Computed values

r2SCAN run on Sc₂O₃ (Pbcn) finished: density = 4.06 g/cm³, energy of cohesion = 7.10 eV per atom; vs observed: Sc2O3 (D5_3, Ia-3): density 3.89 g/cm³; Sc2O3 (Ia-3): cohesive energy 7.07 eV per atom (heats of formation)
r2SCAN run on ordered Hf₀.₂₅Zr₀.₅Ti₀.₂₅Pt (Pm) finished: density = 13.47 g/cm³, decomposition energy (negative if stable) = 13 meV per atom, energy of cohesion = 6.79 eV per atom, DOS at EF = 0.41 per eV per atom